crystal  symmetry  theory  remark  result  lab value
lithium chloride  P63mc  DFT (r2SCAN)  -  TDDFT absorption depth at 30.4 nm 498.6 nm; TDDFT absorption depth at 58.4 nm 15.2 nm; TD-DFT reflectivity R at λ = 30.4 nm 0.18 %; TD-DFT reflectivity R at λ = 58.4 nm 5.9 %; optical penetration depth at 30.4 nm divided by that at 58.4 nm 32.8  -
Rb2BiSbTe4  R-3m  hybrid DFT (HSE06)  -  theoretical minimum direct band gap 1.75 eV  -
zirconium monoboride  Cmcm  DFT (r2SCAN)  the magnetic order is undecided  net spin moment 0.1 Bohr magnetons per atom  -
indium trifluoride  Pm-3m  DFT (r2SCAN)  -  net spin moment 0.0 Bohr magnetons per atom  -
AgAu2Zn  Fm-3m  DFT (r2SCAN)  -  mean atomic volume 17 A^3/atom  -
thallium pyrovanadate  P-3m1  G0W0@r²SCAN (with r²SCAN's spin-orbit coupling added)  -  theoretical lowest direct G₀W₀ quasiparticle gap including SOC 3.94 eV; theoretical ΔEg (direct minus fundamental, SOC-corrected G0W0) 0.05 eV  -
K2AgSb  R3m  r²SCAN with spin-orbit coupling  -  VBM spin splitting (r2SCAN) 0.000 meV; Rashba parameter at the VBM (r2SCAN) 0.01 eV Å; CB-edge spin splitting Δc from r2SCAN 0.000 meV; αR (CBM, r2SCAN) 0.08 eV Å; fraction of the CBM spin texture along a single axis (r2SCAN) 50 %  -
titanium tin carbide MAX phase  P63/mmc  DFT (r2SCAN)  -  300 K resistivity of 8-nm-wide square nanowires calculated with the r²SCAN functional 20.7 μΩ-cm  -
anhydrous lithium hydroxide  P4/nmm  r²SCAN+rVV10  -  ρ_calc 1.56 g cm⁻³; energy relative to competing phases 7 meV per atom; cohesive energy Ec 3.93 eV per atom  density = 1.46 g/cm³ (293 K), cohesive energy = 263.68 kcal/mol (single crystal, 0 K)
LaY2Si  R-3m  DFT (PBEsol)  -  net spin moment 0.0 Bohr magnetons per atom  -
YZn2  Imma  r²SCAN+rVV10  -  ρ_calc 6.25 g cm⁻³; energy relative to competing phases -52 meV per atom; cohesive energy Ec 3.02 eV per atom; density of states at the Fermi energy 0.53 per eV per atom  -
δ-Pd2Al3  -  DFT (PBEsol)  -  ρ(300 K) 6 μΩ-cm  -
PbPtF8  C2  DFT (r2SCAN)  -  theoretical bandgap 1.6 eV  -
MgPtP  F-43m  DFT (r2SCAN)  -  solar absorptance of a flat surface 43 %; plasmonic quality factor −ε1/ε2 at 532 nm 0.00; R(532 nm) 26 %; daylight transmittance at a film thickness of 10 nm 62 %; reflectance difference between polarizations at 532 nm 0 points  -
ThRhBi  Pnma  r²SCAN+rVV10  -  ρ_calc 11.93 g cm⁻³; energy relative to competing phases 143 meV per atom; cohesive energy Ec 5.72 eV per atom  -
AgCuGa2O4  R-3m  DFT (r2SCAN)  -  net spin moment 0.0 Bohr magnetons per atom  -